Calculations on a Cr-on-Mo substitution in molybdenite (MoS₂) [P6₃/mmc] with DD-RSH-CAM yield a minimum Cr–S interatomic distance in charge state 0 of 2.35 Å, a Cr off-site displacement, q = 0 of 0.01 Å, a minimum Cr–S interatomic distance in charge state -1 of 2.35 Å and a Cr off-site displacement, q = -1 of 0.11 Å.